Calculated properties

DFT-HSE06 gives RaMnWO6 (P312) (at 6 GPa) a calculated band gap of 3.52 eV.
DFT-r2SCAN predicts that Ti₂FeIr₂PdZn₂ (P4̄m2, no. 115) has a density of states within about 0.2 eV of the Fermi level of 0.176 states/eV per atom, a shear modulus (Hill average) of 90.82 GPa, a Young's modulus (Hill average) of 238.9 GPa, an elastic constant C11 of 350.1 GPa, an elastic constant C12 of 115.9 GPa and an elastic constant C13 of 183.3 GPa.
DFT-PBEsol predicts that RuRhCo₂Al₄ (I4/mmm, no. 139) has a volume of 12.2 Å³/atom.
DFT (LDA) gives Hf₄TiNbN₆ (P3m1, no. 156) (+1.8% shear deformation between [0001] and [11̄00]) a density of states within about 0.4 eV of the Fermi level of 0.337 states/eV per atom, an energy relative to the unstrained cell of 2.562 meV/atom and a shear stress of 4.264 GPa.
DFT-PBEsol predicts that Y2W (I4/mmm) (at 8 GPa) has a lowest optical phonon at the zone centre (negative if imaginary) of 122.6 cm⁻¹.
DFT-HSE06 gives MnPt₅ (Amm2, no. 38) a calculated band gap of 0.00 eV.
DFT-r2SCAN gives RhSbS (Pmn21) (-0.75% uniaxial strain along [100]) a volume of 19.2 Å³/atom.
Experiment gives Nb3B2 (P4/mbm) a band gap of 0 eV (metallic, no gap). r²SCAN+SOC predicts that Nb₃B₂ (P4/mbm, no. 127) has a calculated band gap of 0.00 eV.
DFT-HSE06 gives ordered GaSi₀.₅Ge₀.₅O₃ (P31m, no. 157) (under an applied pressure of 3 GPa) a change in volume of -2.041 %.
DFT-PBEsol gives SrPdNi₄ (P6̄m2, no. 187) a density of states within about 0.2 eV of the Fermi level of 1.147 states/eV per atom, a spin polarisation near the Fermi level of -46.28 % and a largest spin moment on one atom of 0.518 μB.
rev-vdW-DF2 gives Cu₂BiSbS₂Cl₄ (Amm2, no. 38) a volume of 21.5 Å³/atom.
r²SCAN+D3(BJ) gives C₂Cl₁₆Si₆ (P1̄, no. 2) (under an applied pressure of 1.5 GPa) a longest distance from Cl to its first shell of neighbours of 2.028 Å and a change in volume of -8.931 %.